At the RPBE level, Cu self-diffusion along the Σ11 (332)[1-10] symmetric tilt grain boundary in fcc Cu (remark: the same calculation in r2SCAN missed its lab check) shows an activation energy for Cu vacancy migration along [1-10] of 0.46 eV, an activation energy for Cu vacancy migration along [11-3] of 0.71 eV, a diffusion barrier of the Cu self-interstitial along [1-10] of 0.34 eV and a diffusion barrier of the Cu self-interstitial along [11-3] of 1.08 eV.
According to r²SCAN, Cu self-diffusion along the coincidence interface of Cu(001) with TiN(001) (domain-matched at 13:9 surface unit cells, 33.7° twist, TiN carrying strains of 1.5% and 1.5%) (remark: this method missed its lab check; an idealized interface) has an activation energy for Cu vacancy migration along [110] of 0.47 eV, an activation energy for Cu vacancy migration along [-110] of 0.47 eV, a diffusion barrier of the Cu self-interstitial along [110] of 0.66 eV and a diffusion barrier of the Cu self-interstitial along [-110] of 0.66 eV.